First-principles data

clean Si0.5Ge0.5(100) with the p(2×2) buckled-dimer reconstruction, one impact of a neutral 15 eV Ar atom, 0° incidence, aimed 0.1 Å from the midpoint of the widest opening between the uppermost atoms, line of flight 0.51 Å from a Ge atom lying 2.9 Å beneath the top and 1.52 Å from another Ge atom lying 4.3 Å beneath the top, T_slab = 0 K, depths below the topmost host atom (negative above) / r2SCAN molecular dynamics (remark: one trajectory, not a mean) / rise in potential energy 1.3 fs into the simulation: -0.03 eV / rise in potential energy 8.9 fs into the simulation: 0.01 eV / rise in potential energy 16.6 fs into the simulation: 0.30 eV / rise in potential energy 24.4 fs into the simulation: 1.34 eV / rise in potential energy 32.7 fs into the simulation: 4.28 eV / rise in potential energy 45.8 fs into the simulation: 9.99 eV
tetragonal Mo1 Si2 (No. 139), vacancy-mediated rhodium diffusion, occupying the Mo lattice site, associated with a missing Mo atom / optB86b-vdW on r2SCAN geometries (remark: not checked against measurements; may not be converged with the cell's size) / impurity–vacancy binding energy (positive if attractive): 0.17 eV
sublimation of solid MoSF4 to gaseous MoSF4, chain structure, space group Pca21, 24 formula units per primitive cell / PBE0-D4//rev-vdW-DF2 (remark: the same calculation in rev-vdW-DF2 missed its lab check on differences between like compounds; the volume may be wrong, to judge by measurements) / electronic energy change on sublimation (no vibrational terms): 71.1 kJ/mol / enthalpy of sublimation at 298 K, estimated as the static sublimation energy minus 2RT: 66.1 kJ/mol / D4 contribution to ΔE_sub (static): 50.0 kJ/mol
anatase TiO2 (I41/amd) with H on 1.56% of the O sites (9.1×10²⁰ cm⁻³), periodic array of neutral dopants, at the undoped r2SCAN lattice, no spin-orbit coupling / LAK on r2SCAN geometries (remark: not checked against measurements) / Fermi level relative to the conduction band minimum of the undoped host at the same electron concentration with a jellium background: 0.308 eV